[DFT (r2SCAN)] MnPdSi (20-21) [P-62m, #189], terminated by half a layer of Pd over MnSi, pattern: 1 of 2 that end so: moment within spheres of topmost atoms (Mn) = 3.96 μB
[DFT (r2SCAN)] SrMnRuAs2 (001) [I-4m2, #119], terminated by half a layer of Sr over As: moment within spheres of topmost atoms (Mn) = 3.43 μB
[DFT (r2SCAN)] FeN2 (010) [Pnnm, #58], terminated by N over Fe: moment within spheres of topmost atoms (Fe) = 2.41 μB
[r²SCAN+U] rutile MnF2 (110) [P42/mnm, #136], terminated by F over Mn2F2: moment within spheres of topmost atoms (Mn) = 4.17 μB
[r²SCAN+U] InAlVF6 (2-1-14) [P312, #149], terminated by F over InAlVF4: moment within spheres of topmost atoms (V) = 2.18 μB
[DFT (r2SCAN)] ScCo3C (110) [Pm-3m, #221], terminated by half a layer of Co over ScCoC: moment within spheres of topmost atoms (Co) = 1.55 μB
[r²SCAN+U] CuCrO2 (10-10) [P63/mmc, #194], terminated by CuO2 over 2 Cr: moment within spheres of topmost atoms (Cr) = 2.37 μB
[DFT (r2SCAN)] GdScO3 [P63/mmc], (11-20) surface, ending in GdScO3 over GdScO3: moment within spheres of topmost atoms (Gd) = 6.81 μB
[DFT (r2SCAN)] Gd2TiO5 (210) [Pnma, #62], terminated by 3 O over O: moment within spheres of topmost atoms (Gd) = 6.85 μB
[DFT (r2SCAN)] trigonal Cr2S3 (2-1-14), terminated by 3 S over 4 Cr: moment within spheres of topmost atoms (Cr) = 2.62 μB
[r²SCAN+rVV10] C16H12CoN6S2 (201) [C2/c, #15], terminated by H over S (out of C2HNS), H (out of C2HNS), C (out of CH), C2H, H (out of CHN), half a layer of H2N2, CN (out of CHN), C, H (out of CH), C, H, C2NS (out of C2HNS), Co, C2HN (out of C2HNS) and C: moment within spheres of topmost atoms (Co) = 2.43 μB
[DFT (r2SCAN)] TiFe6Ge6 (0001) [P6/mmm, #191], terminated by half a layer of Ge over Ge: moment within spheres of topmost atoms (Fe) = 2.68 μB